According to PBEsol, Na₂NiZnO₄ (P2/m) (+2.4% uniaxial strain along [100]) has a lowest optical phonon at the zone centre (negative if imaginary) of 108.8 cm⁻¹.
According to CAM-B3LYP, Li₅TaO₅ (C2/m) has a computed band gap of 8.6 eV.
At the r2SCAN level, Ti2Te (P63/mmc) shows a lattice constant a of 3.419 Å, a lattice constant c of 11.96 Å, a density of 6.127 g/cm³ and a mean distance to the nearest neighbour of 2.783 Å.
According to MACE-MPA-0 (machine-learned potential), Y₂Ru₂Zn (Immm) has a shear modulus (Hill average) of 35.95 GPa, a Young's modulus (Hill average) of 96.21 GPa, a Poisson's ratio (Hill average) of 0.338, a longitudinal speed of sound in a polycrystal of 4.491 km/s, a transverse speed of sound in a polycrystal of 2.222 km/s and an elastic Debye temperature of 272.2 K.
According to MACE-MPA-0 (machine-learned potential), BaSrCa₂P₂O (I4mm) has a volume of 25 Å³ per atom.
According to OFR2, NbRuAs (F-43m) has an energy of formation of -0.5 eV per atom.
At the r2SCAN level, AgAl₅ (Pmmm) shows a volume of 16 Å³ per atom.
According to HSE06, BeCdGe2As4 (I-4) has a computed smallest direct gap of 1.125 eV.